We ran PBE0 on sodium tetrafluoroaluminate (space group Cmcm) and found that its formation energy is -3.50 eV/atom. When FeVO3 (space group P63/mmc) is calculated with DFT (r2SCAN), the formation energy is -2.05 eV/atom. We ran DFT (r2SCAN) on Mo3B (space group P422) and found that its formation energy is -0.03 eV/atom. When Ta6OsSi2 (space group C2/c) is calculated with DFT (PBE), the formation energy is -0.43 eV/atom. We ran DFT (r2SCAN) on HfNi3H4 (space group Pmn21) and found that its formation energy is -0.25 eV/atom. When LuCuS2 (space group P2/m) is calculated with DFT (r2SCAN), the formation energy is -1.55 eV/atom. When Cs2TeI4Br2 (space group I4/mmm) is calculated with r²SCAN+rVV10, the formation energy is -1.05 eV/atom. We ran DFT (r2SCAN) on D019 ZrNi3 (space group P63/mmc) and found that its formation energy is -0.44 eV/atom. We ran DFT (PBE) on Co3BeB4 (space group Pm) and found that its formation energy is -0.27 eV/atom. We ran DFT (r2SCAN) on lithium beryllium silicate (space group I-4) and found that its formation energy is -2.81 eV/atom. We ran r²SCAN+rVV10 on Hf5MnTe2 (space group I4/mcm) and found that its formation energy is -0.43 eV/atom. We ran r²SCAN+rVV10 on RbGaSe2 (space group I-42d) and found that its formation energy is -1.08 eV/atom. We ran r²SCAN+U on Rb2FeTiO4 (space group C2221) and found that its formation energy is -2.30 eV/atom. We ran r²SCAN+rVV10 on Tl3ZnBr5 (space group Pnma) (no spin) and found that its formation energy is -0.98 eV/atom. When Cs2AgMoCl6 (space group Fm-3m) is calculated with DFT (r2SCAN), the formation energy is -1.60 eV/atom. When Rb3AgCl2 (space group P-62m) is calculated with DFT (PBE), the formation energy is -1.26 eV/atom. When alpha-sodium manganese dioxide (space group C2/m) is calculated with PBE0, the formation energy is -1.92 eV/atom. We ran DFT (r2SCAN) on Zr3Rh2IrSn3 (space group P-62c) and found that its formation energy is -0.82 eV/atom. We ran DFT (r2SCAN) on Mn3IrN (space group P63/mmc) and found that its formation energy is -0.33 eV/atom. When SrCu2Mn2S4 (space group P2/m) is calculated with DFT (r2SCAN), the formation energy is -1.06 eV/atom. We ran DFT (r2SCAN) on Ba4AlSbO8 (space group Cmmm) and found that its formation energy is -2.78 eV/atom. We ran DFT (r2SCAN) on NaInS2 (space group P2) and found that its formation energy is -1.07 eV/atom. We ran r²SCAN+rVV10 on Cs2CrTiN4 (space group F-43m) and found that its formation energy is -0.90 eV/atom. When Ag2WO4 (space group Pbam) is calculated with r²SCAN+rVV10, the formation energy is -1.32 eV/atom. Measurements on Ag2WO4 (phase not stated) find a formation enthalpy of -221.2 kcal/mol, or -1.37 eV/atom (298 K).